1. CaSO3 (space group P-3), nitrogen-for-oxygen substitution: r2SCAN, against HSE06's band edges energy depth of the deepest N-related level 1.01 eV, acceptor energy level EA measured from the top of the valence band 1.01 eV